Task: estimate the PBEsol result for AsF4K (C2).
Answer: bulk modulus B 16 GPa

Task: estimate the PBEsol result for CdZn3STe3 (Amm2).
Answer: bulk modulus B 53 GPa

Task: estimate the HSE06 result for intermetallic YScCd (I4mm).
Answer: bulk modulus B 57 GPa

Q: What does MACE-MPA-0 (machine-learned potential) give for HfPb2 (Cmcm)?
A: The bulk modulus B is 67 GPa.

Task: estimate the PBEsol result for CuAlSeTe (Cc).
Answer: bulk modulus B 65 GPa

Task: estimate the SevenNet-0 (machine-learned potential) result for aluminium niobate (P21/c).
Answer: bulk modulus B 206 GPa

Q: What does PBEsol give for CuHg2AlS4 (copper mercury aluminum sulfide) (I-42m)?
A: The bulk modulus B is 73 GPa.

Q: What does PBEsol give for Nb2HfC3 (niobium hafnium carbide) (Immm)?
A: The bulk modulus B is 297 GPa.